DFT results

Formula & Symmetry & Method & Result \\
\hline
Sc2HfSe4 & #12 & r2SCAN meta-GGA & average Sc Bader charge 1.67 e; average Hf Bader charge 1.73 e; average Se Bader charge -1.27 e \\
RbInS2 & #140 & r2SCAN+rVV10 & average Rb Bader charge 0.81 e; average In Bader charge 1.31 e; average S Bader charge -1.06 e \\
Cs2Hg2GeBr4 & I4/mmm & r2SCAN+rVV10 & average Cs Bader charge 0.83 e; average Hg Bader charge 0.10 e; average Ge Bader charge 0.82 e; average Br Bader charge -0.67 e \\
CrSI & #59 & r2SCAN+rVV10 & average Cr Bader charge 1.35 e; average S Bader charge -0.94 e; average I Bader charge -0.42 e \\
Ti2Pd9Sn & #123 & r2SCAN meta-GGA & average Ti Bader charge 1.59 e; average Pd Bader charge -0.45 e; average Sn Bader charge 0.83 e \\
Mg2Zn2As3 & #12 & r2SCAN meta-GGA & average Mg Bader charge 1.64 e; average Zn Bader charge 0.54 e; average As Bader charge -1.45 e \\
La3AuAl3 & #12 & r2SCAN meta-GGA & average La Bader charge 1.26 e; average Au Bader charge -2.22 e; average Al Bader charge -0.52 e \\
Pr3WO6Cl3 & #176 & r2SCAN meta-GGA & average Pr Bader charge 2.27 e; average W Bader charge 3.07 e; average O Bader charge -1.27 e; average Cl Bader charge -0.76 e \\
Ag2SbCl8 & C2/m & r2SCAN+rVV10 & average Ag Bader charge 0.72 e; average Sb Bader charge 2.28 e; average Cl Bader charge -0.46 e \\
LaOF & #62 & r2SCAN meta-GGA & average La Bader charge 2.21 e; average O Bader charge -1.38 e; average F Bader charge -0.83 e \\
BaCaAs2O7 & P-1 & r2SCAN meta-GGA & average Ba Bader charge 1.69 e; average Ca Bader charge 1.65 e; average As Bader charge 2.80 e; average O Bader charge -1.28 e \\
BaPt4Sn12 & #204 & r2SCAN meta-GGA & average Ba Bader charge 1.24 e; average Pt Bader charge -1.23 e; average Sn Bader charge 0.31 e \\
C28H26FeN4O18 & #2 & r2SCAN+rVV10 & average N Bader charge -1.38 e; average H Bader charge 0.33 e; average Fe Bader charge 1.80 e; average C Bader charge 0.64 e; average O Bader charge -1.26 e \\
Ta2TeSe2 & #11 & r2SCAN meta-GGA & average Ta Bader charge 1.30 e; average Te Bader charge -0.82 e; average Se Bader charge -0.88 e \\
BaPd2In4 & #62 & r2SCAN meta-GGA & average Ba Bader charge 1.26 e; average Pd Bader charge -0.91 e; average In Bader charge 0.14 e \\
Fe2Co3 & #12 & r2SCAN meta-GGA & average Fe Bader charge 0.16 e; average Co Bader charge -0.11 e \\